Computed values

ferroelectric NbLiO3 (R3c), Cd replacing Nb (Cd_Nb) by r2SCAN with HSE06 band edges + a polaron self-interaction correction → ZPL energy for electron capture by the -2 charge state 3.45 eV, E_rel (e⁻ capture at q = -2) 1.19 eV, avg. phonon energy (e⁻ capture at q = -2) 61 meV, lower limit of the Huang-Rhys parameter for electron capture at q = -2 19.5, classical barrier for electron capture by multiphonon emission at a center of charge -2 1.08 eV, emission bandwidth at room temperature for electron capture by a center of charge -2 0.70 eV
rhombohedral YOF (R-3m), interstitial Pt by r2SCAN with HSE06 band edges (remark: a lower state may be missing) → ZPL energy for electron capture by the +2 charge state 3.40 eV, E_rel (e⁻ capture at q = +2) 1.74 eV, emission bandwidth at room temperature for electron capture by a center of charge +2 0.84 eV
cubic ordered Mg0.75Cd0.25Te (P-43m), Rh replacing Mg (Rh_Mg), an ordered alloy by DD-RSH-CAM → E_ZPL (hole capture, initial charge -1) 2.00 eV, relaxation energy for hole capture in charge state -1 0.32 eV, average phonon energy for hole capture in charge state -1 19 meV, Huang–Rhys factor S (lower bound, hole capture, q = -1) 17.3, classical energy barrier for hole capture by multiphonon emission at charge -1 2.18 eV, photoluminescence peak energy for radiative recombination of a valence-band hole with the defect in charge state -1 1.68 eV
B-Ta2O5 (C2/c), Pd replacing Ta (Pd_Ta) by DD-RSH-CAM (remark: a charge may not be stable) → ZPL energy for electron capture by the -1 charge state 2.85 eV, E_rel (e⁻ capture at q = -1) 1.30 eV, avg. phonon energy (e⁻ capture at q = -1) 89 meV, lower limit of the Huang-Rhys parameter for electron capture at q = -1 14.6, classical barrier for electron capture by multiphonon emission at a center of charge -1 0.46 eV, emission maximum assuming radiative electron capture by a center of charge -1 1.55 eV
bromellite (BeO), interstitial Pt (Pt_i) by r2SCAN with HSE06 band edges (remark: a lower state may be missing) → ZPL energy for electron capture by the +1 charge state 5.97 eV, E_rel (e⁻ capture at q = +1) 1.15 eV, avg. phonon energy (e⁻ capture at q = +1) 104 meV, lower limit of the Huang-Rhys parameter for electron capture at q = +1 11.0, classical barrier for electron capture by multiphonon emission at a center of charge +1 5.07 eV, emission bandwidth at room temperature for electron capture by a center of charge +1 0.83 eV
GaSb, Bi replacing Ga (Bi_Ga) by DD-RSH-CAM (remark: an unsure finite-size correction) → ZPL energy for electron capture by the +1 charge state 0.60 eV, E_rel (e⁻ capture at q = +1) 0.15 eV, avg. phonon energy (e⁻ capture at q = +1) 16 meV, classical barrier for electron capture by multiphonon emission at a center of charge +1 0.34 eV, emission maximum assuming radiative electron capture by a center of charge +1 0.45 eV, emission bandwidth at room temperature for electron capture by a center of charge +1 0.21 eV
cubic ordered Mg0.125Zn0.875Se (F-43m), interstitial Ti (Ti_i), an ordered alloy by HSE06 hybrid DFT (remark: a lower state may be missing; this method missed its lab check on levels) → E_ZPL (hole capture, initial charge +1) 1.66 eV, relaxation energy for hole capture in charge state +1 0.26 eV, average phonon energy for hole capture in charge state +1 27 meV, Huang–Rhys factor S (lower bound, hole capture, q = +1) 9.7, classical energy barrier for hole capture by multiphonon emission at charge +1 1.89 eV, photoluminescence peak energy for radiative recombination of a valence-band hole with the defect in charge state +1 1.40 eV
rhombohedral Bi3SbTe6 (R-3m), interstitial Si (Si_i), an ordered alloy by r2SCAN+rVV10 with HSE06 band edges (remark: a lower state may be missing; this method missed its lab check on levels) → E_ZPL (hole capture, initial charge +3) 0.45 eV, relaxation energy for hole capture in charge state +3 0.18 eV, average phonon energy for hole capture in charge state +3 15 meV, Huang–Rhys factor S (lower bound, hole capture, q = +3) 12.1, classical energy barrier for hole capture by multiphonon emission at charge +3 0.10 eV, PL FWHM (300 K, hole capture, initial charge +3) 0.23 eV